{"formula": "amorphous HfO2 surface with an OH density of 6.7 nm⁻²", "case": "reaction O-H* + Ru(EtCp)2 → O-Ru(EtCp)* + EtCpH (Ru(EtCp)2 = bis(ethylcyclopentadienyl)ruthenium) at a full inhibitor layer of 3-hexyne (bound by hexyne + H* → C6H11*; 2.5 per nm²), less one molecule per cell,, in-plane cell area 1.19 nm²", "xc": "ωB97M-V//r2SCAN+rVV10", "remark": "not checked against measurements; crowded by its periodic images; from a constrained structure, not a true saddle; one patch of a glass that a learned potential made", "transition-state energy relative to the adsorbed state [eV]": 2.60}
{"formula": "otherwise H-covered Si(001)-2×1 with rebonded SB steps", "case": "reaction Si2H6(g) → SiH3* + SiH3* (dissociative adsorption) at the two atoms of the upper terrace's last dimer (bare Si and bare Si), 4.73 nm² cell", "xc": "HSE06-D3(BJ)//r2SCAN+rVV10 with a ωB97M-V cluster correction", "remark": "r2SCAN+rVV10 missed its lab check on barriers", "forward reaction barrier from the adsorbed state [eV]": 0.68, "transition state energy with respect to the isolated reactants [eV]": 0.22, "Ea,rev [eV]": 2.90, "energetic span δE, max(Ej − Ei) with state j after state i [eV]": 0.68}
{"formula": "methyl-terminated amorphous SiO2 with residual OH (2.8 Si-CH3 and 1.4 OH per nm²), a model of SiOCH", "case": "reaction pyrrole → NC4H4* + H* (by N-H scission, opening one of the surface's Si-O bonds), in-plane cell area 1.45 nm²", "xc": "ωB97M-V//r2SCAN+rVV10", "remark": "r2SCAN+rVV10 missed its lab check on barriers; one patch of a glass that a learned potential made; the slab may have a lower form", "transition-state energy relative to the adsorbed state [eV]": 2.23, "TS energy relative to separated reactants [eV]": 1.52}
{"formula": "otherwise H-saturated Si(001)(2×1)", "case": "reaction SiH2Cl* + H* → SiH2* + HCl(g) (elimination from an adsorbed fragment; the group's Cl leaves with the other site's H, and its Si atom bonds to that site) at neighbouring atoms of two dimers in one row (Ge-SiH2Cl and Ge-H), in-plane supercell area 2.36 nm²", "xc": "r2SCAN+rVV10", "remark": "not checked against measurements", "energy barrier measured from the start of the path [eV]": 2.68, "reverse barrier from the adsorbed products [eV]": 0.99}
{"formula": "amorphous Si3N4 with 4.3 NH2 and 4.3 NH per nm²", "case": "reaction N-H* + Si(nPr)Cl3 → N-Si(nPr)Cl2* + HCl (Si(nPr)Cl3 = trichloro(propyl)silane), 1.16 nm² cell", "xc": "HSE06-D3(BJ)//r2SCAN+rVV10", "remark": "r2SCAN+rVV10 missed its lab check on barriers; its edge-sharing tetrahedra may be unusually reactive; one patch of a glass that a learned potential made; the slab has a lower form", "transition-state energy relative to the adsorbed state [eV]": 0.49, "TS energy relative to separated reactants [eV]": -0.35}
{"formula": "clean Mo(110) surface", "case": "reaction tBuCOOH → C5H9O* + O* + H* (in which further bonds part too; tBuCOOH = pivalic acid), in-plane cell area 1.12 nm²", "xc": "RPBE//r2SCAN+rVV10", "remark": "r2SCAN+rVV10 missed its lab check on barriers", "transition-state energy relative to the adsorbed state [eV]": 0.49, "TS energy relative to separated reactants [eV]": 0.18}
{"formula": "HfF4(100) with one added HfF4 unit", "case": "ligand transfer F* + Al(CH3)3 → CH3* + AlF(CH3)2, which hands CH3 to the added Hf atom (originally bonded to 6 F), 1.52 nm² cell", "xc": "rev-vdW-DF2//r2SCAN+rVV10", "remark": "r2SCAN+rVV10 missed its lab check on barriers; a lower path may exist", "intrinsic barrier from the adsorbed state [eV]": 0.51, "TS energy relative to separated reactants [eV]": -0.67, "reverse barrier from the adsorbed products [eV]": 0.91, "overall energy barrier, desorption included (largest energy rise from any state to any later state) [eV]": 1.79}